Formula	Space group	System	Theory	Remark	Isotropic HFCC for ¹³C [MHz]	Dipolar ¹³C hyperfine coupling constant T (A∥ = a_iso + 2T) [MHz]	Local spin population from Voronoi analysis [electrons]
4H-SiC	P63mc	B on C's site next to interstitial C, 4H polytype, charge 0, spin 1/2, on the quasi-cubic site of C, about Cs symmetry, nucleus: C with 4 Si at 1.88 to 1.91 Å, 2.99 Å from the atom with the most spin	PBEsol on HSE06 geometries	this charge is never the stable one	14.4	0.84	0.010
cubic diamond (C)	-	substitutional Ti impurity (TiC), charge -1, spin 1/2, about D2d symmetry, nucleus: C with 4 C at 1.54 Å, 4.36 Å from the atom with the most spin, mean of 8 alike	DD-PBE0 on HSE06 geometries	-	2.27	0.28	0.001